Computed values

[PET-OMat-S (machine-learned potential)] LiZnP (P4/nmm): elastic modulus C44 = 22.47 GPa, Poisson's ratio (Voigt–Reuss–Hill average) = 0.303, longitudinal sound speed in the polycrystalline material = 4.781 km s⁻¹, vt (polycrystal) = 2.542 km s⁻¹, Debye temperature (elastic) = 334.3 K